Calculated properties

crystal & space group & system & method & remark & equilibrium activation energy Q for diffusion via Nb vacancies in the Nb-rich limit, measured from its lowest-energy site [eV] & equilibrium activation energy Q for diffusion via Nb vacancies in the N-rich limit, measured from its lowest-energy site [eV] \\
\hline
NbN & P-6m2 & dissolved W, rich limits set by the pure elements or spontaneous vacancies, ignoring other compounds & RPBE on r2SCAN geometries & the same calculation in r2SCAN missed its lab check & 6.08 & 4.17 \\
Nb2N & P-31m & dissolved Ru, rich limits set by the pure elements or spontaneous vacancies, ignoring other compounds & optB86b-vdW on r2SCAN geometries & the same calculation in r2SCAN missed its lab check; this route is in doubt & 5.57 & 3.99 \\